Simulation summary

Crystal; Method; Remark; Double acceptor level (−/2−) above E_v [eV]; Double acceptor level (−/2−) below E_c [eV]; (-1/-2) charge transition level relative to the vacuum level [eV]
Mn on Mo's site beside a vacancy of Te in free-standing monolayer 2H-MoTe2; dielectric-dependent range-separated hybrid r2SCAN; "the defect holds the carrier little better than the perfect sheet does; such values missed their lab check"; 1.95; -0.05; -3.45